{"formula": "O at the Σ9 (221)[1-10] symmetric tilt grain boundary in bcc Mo", "case": "one solute atom per 0.89 nm²", "xc": "DFT (r2SCAN)", "remark": "only its sign was checked against measurements", "Rice-Wang change in the work of separation per solute atom (negative if embrittling) (solute left where the cleavage finds it) [eV]": -0.94, "change in the work of separation per area (solute left where the cleavage finds it) [J/m²]": -0.17}
{"formula": "hydrogenated amorphous silicon carbonitride (SiCN:H) with 39% H (modelled as Si36N22C28H54)", "case": "reaction Si-N + CH3OH → Si-OCH3 + H-N of one molecule with one Si-N bond, at one 1.75 Å bond picked for a low transition state, with the attacked Si bonded to 1 H and 3 N, and the leaving N to 3 Si at angles of 113° and 122° to the bond", "xc": "r2SCAN on r2SCAN+rVV10 geometries", "remark": "barely checked against measurements; the glass is a bond-switching model; probably about 0.2 eV too low, to judge by coupled cluster on molecules; the highest of 2 saddles", "transition-state energy (relative to the free gas and the empty glass) [eV]": 0.71, "activation barrier (from the molecule's lowest state beside the bond) [eV]": 0.99}
{"formula": "(10-14)-oriented MnCl2 surface", "case": "reaction Mn* + 2 Cl* + NH3(g) → Mn vacancy + MnCl2(NH3)(g) at a top Mn atom (originally bonded to 5 Cl), 1.58 nm² cell", "xc": "rev-vdW-DF2//r2SCAN+rVV10", "remark": "not checked against measurements", "overall reaction energy per atom removed [eV]": 1.34}
{"formula": "SiFCH3 adsorbed on Si-terminated MnP-type RhSi(011) (axes b < a < c)", "xc": "optB88-vdW//rev-vdW-DF2", "remark": "the same calculation in rev-vdW-DF2 missed its lab check", "formation energy (against CH4(g), SiH4(g), HF(g) and H2(g)) [eV]": -2.15}
{"formula": "the gas-phase dissociation SiCl3(OiPr)⁻ → SiCl2(OiPr)⁻ + Cl", "xc": "ωB97M-V//ωB97X-D3(BJ)", "remark": "not checked against measurements", "dissociation energy at 0 K [eV]": 2.52}
{"formula": "SiH3Br adsorbed on the Si-terminated Mo5Si3(110) surface", "xc": "r2SCAN+rVV10//rev-vdW-DF2", "remark": "the same calculation in rev-vdW-DF2 missed its lab check on binding energies", "harmonic free energy of adsorption at 10 Pa (200 °C) [eV]": -0.25, "harmonic free energy of adsorption at 10 Pa (300 °C) [eV]": 0.00, "harmonic free energy of adsorption at 10 Pa (400 °C) [eV]": 0.25}
{"formula": "A15 Mo3Si", "xc": "r2SCAN+SOC", "remark": "not checked against measurements", "Fermi surface area summed over both spins [Å⁻²]": 31.5, "mean Fermi velocity [×10⁵ m/s]": 6.67, "density of states at the Fermi level [states/(eV atom)]": 0.437}
{"formula": "Cl adsorbed on the Si-terminated (112) surface of tetragonal MoSi2 with 12.1 preadsorbed O atoms per nm²", "case": "1.24 nm² cell", "xc": "rev-vdW-DF2", "remark": "the surface itself rearranges; the layer has a lower arrangement that the search missed; may include a further rebuilding of the surface", "shortest bond from adsorbate Cl to surface Si [Å]": 2.08}
{"formula": "an extra F atom in amorphous Ta4N5", "case": "in one cell, at the most stable site, with nearby atoms Ta 2.09, Ta 2.25, Ta 2.40 Å away", "xc": "DFT (r2SCAN)", "remark": "a most stable site has a host atom moved to another place, and a lower one may have been missed; a learned potential made the glass", "vibrational frequency of F in the fixed host (lowest of three modes) [cm⁻¹]": 261, "vibrational frequency of F in the fixed host (middle of three modes) [cm⁻¹]": 286, "vibrational frequency of F in the fixed host (highest of three modes) [cm⁻¹]": 408}
{"formula": "Hf6NiSb2", "sg": "P-62m", "case": "r2SCAN structure", "xc": "r2SCAN + Boltzmann transport with a constant relaxation time", "remark": "this method missed its lab check on Hall coefficients for a constant mean free path; so anisotropic that a polycrystal's value can lie far from the mean", "ordinary weak-field Hall coefficient at 295 K (negative if electron-like) (field along a) [×10⁻¹⁰ m³/C]": -1.81, "ordinary weak-field Hall coefficient at 295 K (negative if electron-like) (field along c) [×10⁻¹⁰ m³/C]": 46.3, "ordinary weak-field Hall coefficient at 295 K (negative if electron-like) (averaged over directions) [×10⁻¹⁰ m³/C]": 14.2}
{"formula": "a-HfO2 with an OH site density of 6.7 sites/nm²", "case": "reaction O-[C8H11O2Si]* + Hf(NMe2)4 → O-Hf(NMe2)3* + [C8H11O2Si]NMe2* (Hf(NMe2)4 = tetrakis(dimethylamido)hafnium) at a full inhibitor layer of trimethoxy(phenyl)silane (bound by SiPh(OMe)3 + H* → SiC8H11O2* + CH4O; 2.5 per nm²), less one molecule per cell,, 1.19 nm² cell, gas at 10 Pa", "xc": "transition-state theory on optB88-vdW//r2SCAN+rVV10", "remark": "not checked against measurements; an unconfirmed saddle; one patch of a glass that a learned potential made; the product can fall back, so it assumes a further step that takes 1 s; the reference layer relaxed to a lower form; with estimated vibrations", "log10 of the net rate per site in s⁻¹, ignoring competing reactions (150 °C)": -22.2, "log10 of the net rate per site in s⁻¹, ignoring competing reactions (250 °C)": -21.9, "log10 of the net rate per site in s⁻¹, ignoring competing reactions (350 °C)": -21.7}
{"formula": "diamond cubic Si", "sg": "Fd-3m", "case": "interstitial Sc, net spin 2 μB at charge +1 and 3 μB at charge 0", "xc": "DFT (r2SCAN)", "remark": "the spin is unsure; such energies were too low in their lab check", "vertical emission energy if radiative (electron capture at charge +1) [eV]": 0.14, "vertical photoionization energy (electron release from charge 0) [eV]": 0.23, "vertical emission energy if radiative (hole capture at charge 0) [eV]": 0.55, "vertical photoionization energy (hole release from charge +1) [eV]": 0.64}
{"formula": "the Σ13 (0001) twist grain boundary in hcp Ru", "xc": "DFT (r2SCAN)", "remark": "this method missed its lab check", "grain boundary energy [J/m²]": 1.15, "excess volume per area [Å]": 0.13}
{"formula": "AlMe2Cl adsorbed on α-quartz SiO2(10-10) with 7.6 vicinal silanols per nm²", "case": "coverage 0.76 per nm², intact", "xc": "RPBE-D3//r2SCAN+rVV10", "remark": "the same calculation in r2SCAN+rVV10 missed its lab check; counts from the monomer, though the vapour can be largely dimers", "adsorption energy (negative if bound) [eV]": -1.12}
{"formula": "Cu", "sg": "Fm-3m", "case": "cleavage through a sheet of W on Cu sites in the (111) plane, 4.52 W per nm² or 1 per 4 primitive cells of the plane, neutral cell, cut between atomic planes 2.06 Å apart", "xc": "RPBE on rescaled r2SCAN geometries", "remark": "not checked against measurements", "relaxed work of separation (both faces together) [J/m²]": 2.58}
{"formula": "BPSG oxide with atomic ratios B/Si = 3/14 and P/Si = 2/14 (simulation cell Si28B6P4O75)", "case": "reaction P-O + H2 → P-H + H-O of one molecule with one P-O bond, at one 1.56 Å bond picked as typical, with the attacked P bonded to 4 O, and the leaving O to 1 P and 1 Si at an angle of 147° to the bond", "xc": "r2SCAN on r2SCAN+rVV10 geometries", "remark": "not checked against measurements; the glass is a bond-switching model", "energy of the molecule beside the bond before it reacts (relative to the free gas and the empty glass) [eV]": -0.03}
{"formula": "formation of [MoO2F3(H2O)]⁻ and H2O from [MoO2F2(OH)(H2O)]⁻ and HF in aqueous media", "xc": "PBE0-D3(BJ)/SMD//B3LYP-D4 with 12 explicit outer waters", "remark": "not checked against measurements, and ωB97M-V/SMD's mean absolute error on binding constants is 1.8 log units", "log10 of the equilibrium constant at 25 °C": 4.5}
{"formula": "free pair of neutral mercury and thallium atoms", "case": "lowest electronic state found, relative to the separate atoms", "xc": "scalar-relativistic r2SCAN", "remark": "not checked against measurements", "interaction energy (0.45 Å apart) [eV]": 8381.0, "interaction energy (0.5 Å apart) [eV]": 5847.8, "interaction energy (0.6 Å apart) [eV]": 3099.1, "interaction energy (0.7 Å apart) [eV]": 1764.9, "interaction energy (0.8 Å apart) [eV]": 1047.1, "interaction energy (0.9 Å apart) [eV]": 643.5}
{"formula": "titanium substituted on the Al sublattice at the symmetric (101)[010] tilt grain boundary in θ-CuAl2", "case": "4.34 solute atoms per nm²", "xc": "DFT (r2SCAN)", "remark": "a lower structure of the clean boundary exists", "shortest Ti-Cu distance [Å]": 2.70, "shortest Ti-Al distance [Å]": 2.82, "expansion normal to the boundary, relative to the clean one [Å]": 0.03}
{"formula": "alpha-Al2O3", "case": "Cl–O complex (Cl_O–O_i), in its lowest form at each charge", "xc": "hybrid DFT (HSE06)", "remark": "not checked against measurements", "change in formation energy at a hydrostatic volume change of -1.5% (charge +1, Fermi level at the valence band top) [meV]": 522, "change in formation energy at a hydrostatic volume change of +1.5% (charge +1, Fermi level at the valence band top) [meV]": -510, "change in formation energy at -2% biaxial strain in the (001) plane (charge +1, Fermi level at the valence band top) [meV]": 1257, "change in formation energy at +2% biaxial strain in the (001) plane (charge +1, Fermi level at the valence band top) [meV]": -981, "change in formation energy at -1% strain under uniaxial stress along [100] in the most favourable orientation (charge +1, Fermi level at the valence band top) [meV]": 152, "change in formation energy at +1% strain under uniaxial stress along [100] in the most favourable orientation (charge +1, Fermi level at the valence band top) [meV]": -250}
{"formula": "SiC", "sg": "P63mc", "case": "P on Si's site at the single Shockley stacking fault (4,2) on (0001), 6H polytype, Zhdanov numbers counted towards the Si face, charge +1", "xc": "PBEsol on r2SCAN geometries", "remark": "not checked against measurements", "segregation energy (on the site nearest the fault plane, negative if bound, from the side of the polar fault on which the guest's energy is lower) [eV]": 0.059, "segregation energy (on the lowest site near the fault, negative if bound, from the side of the polar fault on which the guest's energy is lower) [eV]": 0.017}
{"formula": "YPd2Si2", "sg": "I4/mmm, No. 139", "xc": "RPBE", "remark": "not checked against measurements", "Fermi surface area summed over both spins [Å⁻²]": 26.6, "mean Fermi velocity [×10⁵ m/s]": 6.61, "density of states at the Fermi level [states/(eV atom)]": 0.457}
{"formula": "InGaZnO4", "sg": "P2/m, No. 10", "case": "F–N complex (F_O–N_O), Ga and Zn ordered in rows, charge 0, on the O site with 2 Ga at 1.88 to 2.15 Å and 2 Zn at 1.97 Å and the O site with 2 Ga at 1.89 to 1.90 Å and 2 Zn at 1.99 to 2.34 Å, atom: F with 1 Ga at 1.92 Å and 2 Zn at 2.06 to 2.22 Å, part of the defect", "xc": "r2SCAN ΔSCF", "remark": "such values missed their lab check, which had only other elements", "core-level F 1s binding-energy shift (relative to F on O's site at charge +1) [eV]": -0.33, "initial-state part of the F 1s shift (relative to F on O's site at charge +1) [eV]": -0.47, "final-state (screening) part of the F 1s shift (relative to F on O's site at charge +1) [eV]": 0.14}
{"formula": "zincblende GaAs", "case": "Bi on the Ga site (Bi_Ga), neutral, 1e20 defects/cm³", "xc": "PBEsol (partly with r2SCAN force constants) + T-matrix and Boltzmann transport", "remark": "the same calculation in r2SCAN missed its lab check; from a small supercell, whose images affect the defect strongly", "lattice thermal conductivity at 200 K [W/(m K)]": 22.3, "lattice thermal conductivity at 400 K [W/(m K)]": 13.1, "lattice thermal conductivity at 600 K [W/(m K)]": 9.36}
{"formula": "a-InGaZnO (In:Ga:Zn = 2:2:1)", "case": "O atom (bonded to 1 In and 2 Ga at 1.86 to 2.11 Å), defect-free, quenched sample 5", "xc": "HSE06 on r2SCAN geometries", "remark": "such values missed their lab check; a learned potential made the glass", "quadrupole coupling C_Q of ¹⁷O [MHz]": 4.49}
{"formula": "gaseous Pt(MeCp)HMe2", "xc": "PBE0-D3(BJ)", "shortest Pt-C distance (centre to ligand) [Å]": 2.057, "longest Pt-C distance (centre to ligand) [Å]": 2.325, "Pt-H distance (centre to ligand) [Å]": 1.541, "intrinsic atomic orbital charge on the central Pt [e]": 0.92, "Bader charge on the central Pt [e]": 0.44}
{"formula": "bare TiN(100)", "case": "reaction MoO2Cl2 → MoO2Cl* + Cl* at a full inhibitor layer of diethyl sulfide (bound by Et2S → C2H5S* + C2H5*; 2.2 per nm²), less one molecule per cell,, 1.78 nm² cell, gas at 10 Pa", "xc": "transition-state theory on optB88-vdW//r2SCAN+rVV10", "remark": "not checked against measurements; from a constrained structure, not a true saddle; the product can fall back, so it assumes a further step that takes 1 s; with estimated vibrations", "log10 of the net rate per site in s⁻¹, ignoring competing reactions (250 °C)": -4.5, "log10 of the net rate per site in s⁻¹, ignoring competing reactions (400 °C)": -3.3, "log10 of the net rate per site in s⁻¹, ignoring competing reactions (550 °C)": -2.5}
{"formula": "Ru self-diffusion along the coincidence interface of Ru(0001) with TiN(001)", "case": "matched at 16:11 surface cells, rotated by 4.3°, TiN strained by 3.1% and -0.2%", "xc": "DFT (r2SCAN)", "remark": "this method missed its lab check; an idealized interface", "activation energy including any defect formation (along [2-1-10]) [eV]": 2.48, "activation energy including any defect formation (along [01-10]) [eV]": 2.48, "activation energy in the easiest direction minus the bulk's [eV]": -2.79}
{"formula": "GaN", "sg": "P6_3mc, No. 186", "case": "ordered alloy with Be substituting for 1 of 8 Ga atoms, wurtzite structure, neutral Ga7BeN8 cell of symmetry P3m1, in tension along [0001], other stresses relaxed", "xc": "DFT (r2SCAN)", "strain energy (at 1% tensile strain) [meV/atom]": 1.1, "strain energy (at 2.5% tensile strain) [meV/atom]": 6.9, "strain energy (at 5% tensile strain) [meV/atom]": 27.5, "strain energy (at 7.5% tensile strain) [meV/atom]": 60.7, "strain energy (at 8.8% tensile strain) [meV/atom]": 81.0, "strain energy (at 9.4% tensile strain) [meV/atom]": 91.8}
{"formula": "a stack of MoS2, MoS2 and WS2 (bottom to top) in AbA BaB CbC stacking", "case": "sites lettered from the bottom, anions in capitals, strained to a common lattice", "xc": "HSE06 on r2SCAN+rVV10 geometries", "remark": "not checked against measurements", "computed band gap [eV]": 1.57}
{"formula": "gaseous MoO2Cl2(py)", "case": "name: dichlorodioxo(pyridine)molybdenum", "xc": "ωB97M-V without VV10//ωB97X-D3(BJ)", "dipole moment [D]": 7.69}
{"formula": "WOF4* + Al* → WOF3* + AlF* on W(110)", "xc": "harmonic transition-state theory on rev-vdW-DF2", "remark": "this method missed its lab check on barriers; the path may rise further; only an estimate, as no saddle converged", "log10 of the forward rate constant in s⁻¹ (200 °C, per site at unit coverages)": 12.8, "log10 of the forward rate constant in s⁻¹ (300 °C, per site at unit coverages)": 12.8, "log10 of the forward rate constant in s⁻¹ (400 °C, per site at unit coverages)": 12.9, "log10 of the backward rate constant in s⁻¹ (300 °C, per site at unit coverages)": -1.5}